{"compound": "reaction TiCpCl3* → Ti(cyclo[CCHCHCHCH])Cl3* + H* on Al-terminated Al3Ti(110) precovered with 5.0 C2H5 per nm²", "system": "surface cell area 1.4 nm²", "method": "harmonic transition-state theory on RPBE//rev-vdW-DF2", "remark": "the layer rearranges into a higher form than its reference, and a lower one may exist; may be too fast, as any rise to the separated fragments isn't counted", "decadic logarithm of the reactive sticking coefficient at 300 °C in the absence of blocking by the layer": -41.7}
{"compound": "the reaction Ru(cymene)(chd)* → Ru(cyclo[CH2CHCHCHCHCH])(cymene)* + H* on Ru(0001) precovered with 5.7 CO per nm²", "system": "1.59 nm² cell, chd: 1,3-cyclohexadiene, cymene: p-cymene", "method": "harmonic transition-state theory on rev-vdW-DF2", "remark": "this method missed its lab check on clean surfaces' barriers; any barrier to entering the layer is left out; may be too fast, as any rise to the separated fragments isn't counted", "decadic logarithm of the reactive sticking coefficient at 300 °C in the absence of blocking by the layer": 0.0}
{"compound": "Al(CH₃)₂Cl* → Al(CH₃)₂* + Cl* on Al/Ni-terminated NiAl(110) with 3.0 (EtCp) per nm² already adsorbed", "system": "surface cell area 1.64 nm²", "method": "harmonic transition-state theory on optB88-vdW//rev-vdW-DF2", "remark": "the same calculation in rev-vdW-DF2 missed its lab check on clean surfaces' barriers; getting through the layer probably has a higher barrier; may be too fast, as any rise to the separated fragments isn't counted", "decadic logarithm of the reactive sticking coefficient at 300 °C in the absence of blocking by the layer": -8.3}
{"compound": "the reaction Al(hfac)Cl2* → AlCl2* + hfac* on Al/Cu-terminated θ-CuAl2(101)", "system": "hfac: hexafluoroacetylacetonate", "method": "harmonic transition-state theory on r2SCAN+rVV10//rev-vdW-DF2", "remark": "the same calculation in rev-vdW-DF2 missed its lab check on barriers; DFT didn't follow the whole path", "log10 of the fraction of gas-phase collisions with the surface that lead to reaction at 300 °C": 0.0}
{"compound": "IrH(CO)₄* → Ir(CO)₄* + H* on Ir(111) already carrying 5.8 × 10¹⁴ CO/cm²", "system": "surface cell area 1.03 nm²", "method": "harmonic transition-state theory on rev-vdW-DF2", "remark": "this method missed its lab check on clean surfaces' barriers; the layer rearranges into a higher form than its reference, and a lower one may exist; only an estimate, as no saddle converged; may be too fast, as any rise to the separated fragments isn't counted", "decadic logarithm of the reactive sticking coefficient at 300 °C in the absence of blocking by the layer": 0.0}
{"compound": "reaction AlCl* → Al* + Cl* on Al/Rh-terminated RhAl(110) precovered with 5.9 Cl per nm²", "system": "surface cell area 1.01 nm²", "method": "harmonic transition-state theory on RPBE//rev-vdW-DF2", "remark": "any barrier to entering the layer is left out; only an estimate, as no saddle converged", "decadic logarithm of the reactive sticking coefficient at 300 °C in the absence of blocking by the layer": -3.1}
{"compound": "the reaction Rh(MeCp)(chd)* → Rh(chd)* + (MeCp)* on Rh(111) precovered with 7.6 CO per nm²", "system": "1.57 nm² cell, chd: 1,3-cyclohexadiene", "method": "harmonic transition-state theory on rev-vdW-DF2", "remark": "this method missed its lab check on clean surfaces' barriers; any barrier to entering the layer is left out; the saddle is mainly another motion than the bond's breaking; may be too fast, as any rise to the separated fragments isn't counted", "decadic logarithm of the reactive sticking coefficient at 300 °C in the absence of blocking by the layer": 0.0}
{"compound": "Mo((CH₃)₃CN)2(N(CH₃)₂)2* → Mo(CH₃C(CH₂)(CH₃)N)((CH₃)₃CN)(N(CH₃)₂)2* + H* on Mo(321) with 5.4 CH₃/nm² preadsorbed", "system": "surface cell area 1.67 nm²", "method": "harmonic transition-state theory on optB88-vdW//rev-vdW-DF2", "remark": "the same calculation in rev-vdW-DF2 missed its lab check on clean surfaces' barriers; the layer rearranges into a higher form than its reference, and a lower one may exist; the search may have missed a lower arrangement of the layer; may be too fast, as any rise to the separated fragments isn't counted", "decadic logarithm of the reactive sticking coefficient at 300 °C in the absence of blocking by the layer": -1.4}
{"compound": "H loss from SiHCl₃* to give SiCl₃* and H* on the Si-terminated (101̄2) facet of TaSi₂ already carrying 15.7 F adatoms per nm²", "system": "surface cell area 1.53 nm²", "method": "harmonic transition-state theory on RPBE//rev-vdW-DF2", "remark": "the layer has a lower arrangement that the search missed; the surface itself rearranges; counts from the reactant's rearranged layer; the top may be too high, as its layer is in a higher form than the reactant's; the search may have missed a lower arrangement of the layer; may include a further rebuilding of the surface; may be too fast, as any rise to the separated fragments isn't counted", "decadic logarithm of the reactive sticking coefficient at 300 °C in the absence of blocking by the layer": -26.9}
{"compound": "the reaction AlH(CH3)2* → AlH(CH3)* + CH3* on Al/Ir-terminated IrAl(110) precovered with 7.8 CH3 per nm²", "system": "1.02 nm² cell", "method": "harmonic transition-state theory on rev-vdW-DF2", "remark": "this method missed its lab check on clean surfaces' barriers; the saddle has no imaginary mode on a rigid slab; the surface itself rearranges; the layer rearranges into a higher form than its reference, and a lower one may exist; any barrier to entering the layer is left out", "decadic logarithm of the reactive sticking coefficient at 300 °C in the absence of blocking by the layer": -17.4}
{"compound": "reaction Pt(CH3)3(Cp)* → Pt(CH2)(CH3)2(Cp)* + H* on Si-terminated PtSi(011) (axes b < a < c) precovered with 5.7 I per nm²", "system": "surface cell area 1.58 nm²", "method": "harmonic transition-state theory on optB88-vdW//rev-vdW-DF2", "remark": "the same calculation in rev-vdW-DF2 missed its lab check on clean surfaces' barriers; may be too fast, as any rise to the separated fragments isn't counted", "decadic logarithm of the reactive sticking coefficient at 300 °C in the absence of blocking by the layer": -22.1}
{"compound": "reaction SiH3Cl* → SiH3* + Cl* on Si-terminated tetragonal MoSi2(112) precovered with 3.6 (Cp) per nm²", "system": "surface cell area 1.65 nm²", "method": "harmonic transition-state theory on RPBE//rev-vdW-DF2", "remark": "the barrier may be too high, as the path starts above the reactants' lowest state; the layer rearranges into a higher form than its reference, and a lower one may exist; the search may have missed a lower arrangement of the layer", "decadic logarithm of the reactive sticking coefficient at 300 °C in the absence of blocking by the layer": -22.6}
{"compound": "H loss from Si₃H₈* to give SiH₃SiH₂SiH₂* and H* on the Si-terminated (110) facet of Mo₃Si already carrying 17.0 O adatoms per nm²", "system": "surface cell area 1.35 nm²", "method": "harmonic transition-state theory on optB88-vdW//rev-vdW-DF2", "remark": "the same calculation in rev-vdW-DF2 missed its lab check on clean surfaces' barriers; the layer has a lower arrangement that the search missed; the surface itself rearranges; counts from the reactant's rearranged layer; the top may be too high, as its layer is in a higher form than the reactant's; the search may have missed a lower arrangement of the layer; may include a further rebuilding of the surface; a lower path, on which other bonds change too, may exist", "decadic logarithm of the reactive sticking coefficient at 300 °C in the absence of blocking by the layer": -8.7}
{"compound": "reaction SiH₃N(CH₃)₂* → SiH₂N(CH₃)₂* + H* on Ni-terminated δ-Ni₂Si(100) (axes b < a < c) precovered with 2.9 CH₂CHCH₂ per nm²", "system": "surface cell area 1.05 nm²", "method": "harmonic transition-state theory on rev-vdW-DF2", "remark": "this method missed its lab check on clean surfaces' barriers; the layer rearranges into a higher form than its reference, and a lower one may exist; may be too fast, as any rise to the separated fragments isn't counted", "decadic logarithm of the reactive sticking coefficient at 300 °C in the absence of blocking by the layer": 0.0}
{"compound": "SiCl₄* → SiCl₃* + Cl* on Si-terminated NbSi₂(101̄2) with 9.1 Cl nm⁻² preadsorbed", "system": "surface cell area 1.53 nm²", "method": "harmonic transition-state theory on r2SCAN+rVV10//rev-vdW-DF2", "remark": "the same calculation in rev-vdW-DF2 missed its lab check on clean surfaces' barriers; the layer has a lower arrangement that the search missed; the barrier may be too high, as the path starts above the reactants' lowest state; the surface itself rearranges; counts from the reactant's rearranged layer; the top may be too high, as its layer is in a higher form than the reactant's; the search may have missed a lower arrangement of the layer; may include a further rebuilding of the surface; the barrier may be too low, as DFT didn't follow the whole path; may be too fast, as any rise to the separated fragments isn't counted", "decadic logarithm of the reactive sticking coefficient at 300 °C in the absence of blocking by the layer": -20.3}
{"compound": "the reaction Si3H8* → SiH3SiHSiH3* + H* on Si-terminated IrSi(011) (axes b < a < c) precovered with 5.1 F per nm²", "system": "1.57 nm² cell", "method": "harmonic transition-state theory on RPBE//rev-vdW-DF2", "remark": "any barrier to entering the layer is left out; the saddle is mainly another motion than the bond's breaking", "decadic logarithm of the reactive sticking coefficient at 300 °C in the absence of blocking by the layer": -9.2}
{"compound": "the reaction Ni(iPr-amd)2* → Ni(iPr-amd)* + iPr-amd* on Ni/Si-terminated NiSi(111) precovered with 3.9 Cl per nm²", "system": "1.54 nm² cell, iPr-amd: N,N'-diisopropylacetamidinate", "method": "harmonic transition-state theory on r2SCAN+rVV10//rev-vdW-DF2", "remark": "the same calculation in rev-vdW-DF2 missed its lab check on clean surfaces' barriers; the saddle has no imaginary mode on a rigid slab; the layer rearranges into a higher form than its reference, and a lower one may exist; the search may have missed a lower arrangement of the layer; may be too fast, as any rise to the separated fragments isn't counted", "decadic logarithm of the reactive sticking coefficient at 300 °C in the absence of blocking by the layer": 0.0}
{"compound": "the reaction HI* → H* + I* on Al-terminated γ-TiAl(110) precovered with 7.3 I per nm²", "system": "1.37 nm² cell", "method": "harmonic transition-state theory on r2SCAN+rVV10//rev-vdW-DF2", "remark": "the same calculation in rev-vdW-DF2 missed its lab check on clean surfaces' barriers; the layer has a lower arrangement that the search missed; the surface itself rearranges; counts from the reactant's rearranged layer; the search may have missed a lower arrangement of the layer; may include a further rebuilding of the surface; the slab's lower magnetic state isn't used", "decadic logarithm of the reactive sticking coefficient at 300 °C in the absence of blocking by the layer": -3.5}
{"compound": "reaction Ti(N(CH3)2)2Cl2* → Ti(CH3NCH2)(N(CH3)2)Cl2* + H* on Si-terminated C54-TiSi2(111) precovered with 17.6 Ti per nm²", "system": "surface cell area 1.36 nm²", "method": "harmonic transition-state theory on optB88-vdW//rev-vdW-DF2", "remark": "the same calculation in rev-vdW-DF2 missed its lab check on clean surfaces' barriers; may be too fast, as any rise to the separated fragments isn't counted", "log10 of the fraction of gas-phase collisions with the surface that lead to reaction at 300 °C": 0.0}
{"compound": "the reaction Al(EtCp)(CH3)2* → Al(EtCp)(CH3)* + CH3* on Al/Ru-terminated RuAl(110)", "method": "harmonic transition-state theory on r2SCAN+rVV10//rev-vdW-DF2", "remark": "the same calculation in rev-vdW-DF2 missed its lab check on barriers; the slab's lower magnetic state isn't used", "log10 of the fraction of gas-phase collisions with the surface that lead to reaction at 300 °C": 0.0}
{"compound": "dissociation of adsorbed RuH₂(PF₃)₄ into adsorbed RuH(PF₃)₄ and adsorbed H on the Ru/Si-terminated (110) surface of CsCl-type RuSi", "method": "harmonic transition-state theory on rev-vdW-DF2", "remark": "this method missed its lab check on barriers", "log10 of the fraction of gas-phase collisions with the surface that lead to reaction at 300 °C": -0.9}